Compound  Space group  Functional  Remark  Highest optical phonon frequency at Γ [cm⁻¹]
GeC  P63/mmc  rev-vdW-DF2  without LO-TO splitting  844